{"formula": "Si-site S at the (111) twin boundary in NiSi (MnP structure type)", "case": "on the most open Si site of the GB, 1 solute/1.14 nm²", "xc": "DFT (r2SCAN)", "remark": "not checked against measurements", "segregation energy from a substitutional site in bulk NiSi (negative if bound) [eV]": -0.31}